Within r2SCAN meta-GGA, V3Ru (#225) is found to have a mean density of states in a window of roughly ±0.4 eV centred on E_F of 0.661 states/eV per atom.

Within DFT (PBEsol), In-site Pb (next to 4 Ag and 6 Au) in Au3Ag2In3 (#12) (site fraction 1/9) is found to have a mean density of states in a window of roughly ±0.4 eV centred on E_F of 0.292 states/eV per atom.

The (101) surface of Ti4TaAl5 (P4/mmm) (8.3 Å film) was studied in DFT (PBEsol), where its work function φ equals 3.8 eV.

S-site Te (site 2 of 2) in Cd2Zn2S3Se (#42) (site fraction 1/12) was studied in DFT-LDA (remark: doubtful: it includes the strain energy of another functional's geometry), where its substitutional energy equals 1.1 eV.

A thin (110)-oriented layer of BaCd (thickness ≈ 9 Å, Y substituted for the outermost Ba) was studied in DFT (PBEsol), where its mean density of states in a window of roughly ±0.2 eV centred on E_F equals 1.172 states/eV per atom.

Zr2Ti2CrN5 (#107) was studied in r2SCAN meta-GGA (remark: not the ground state), where its theoretical E_g equals 0.0 eV.

Within r2SCAN meta-GGA, the TaNb6Mo2 (100) surface (#12) (d_slab = 14.6 Å) is found to have a surface formation energy of 2.9 J/m^2.

Within SOGGA, LaYSc8Ni10 (I4/mmm) (remark: doubtful: it includes the strain energy of another functional's geometry) is found to have a ΔE_mix vs. P4/mmm YSc4Ni5 and P4/mmm LaSc4Ni5 of 7.818 meV per atom.

Within r2SCAN meta-GGA, the Mg2Cd3Te5 (100) surface (#5) (d_slab = 20.4 Å) is found to have a surface formation energy of 0.6 J/m^2.

Ga-site Be in gallium monophosphide (site fraction 1/16) was studied in DFT-LDA, where its theoretical largest eigenvalue gap in the neighborhood of the Fermi level equals 1.449 eV and its theoretical energy gap between occupied and unoccupied states equals 0.000 eV. Experimentally, undoped GaP (zincblende, F-43m) has a band gap of 2.3 eV (300 K).

Within AM05, VInO3 (R3c) is found to have a mean density of states in a window of roughly ±0.4 eV centred on E_F of 0.546 states/eV per atom, a spin polarization around the Fermi energy of 98.25 % and a largest on-site spin moment of 1.823 Bohr magnetons.

A neutral Te vacancy (site 6 of 6) in BeHg2Te3 (P3m1) (36-atom cell, from the pure elements) was studied in r2SCAN meta-GGA, where its formation energy E_f equals 0.8 eV.

Within r2SCAN+rVV10, Mg3Hg2Se5 (#119) is found to have a reciprocal of the direction-averaged inverse hole effective mass of 0.394 m_e.

Cs2MoOF5 (#107) was studied in SevenNet-l3i5+D3(BJ) (machine-learned potential), where its G_Hill equals 4.62 GPa, its E_VRH equals 12.45 GPa, its second-order elastic constant C11 equals 19.73 GPa, its second-order elastic constant C12 equals 10.22 GPa, its second-order elastic constant C13 equals 10.80 GPa and its second-order elastic constant C33 equals 19.24 GPa.

Within PBEsol+DMFT, YCo4Ni8 (C2/m) is found to have a maximum PM-phase persistent d-shell moment of 0.857 Bohr magnetons and a largest unscreened (instantaneous) d-shell local moment of 1.596 Bohr magnetons.

the MgIn3Sn2 (010) surface (#65) (d_slab = 21.4 Å) was studied in r2SCAN meta-GGA, where its average nearest-neighbour interatomic distance equals 3.176 Å, its film thickness measured between the outermost atomic centers equals 19.00 Å and its shortest interatomic contact equals 3.071 Å.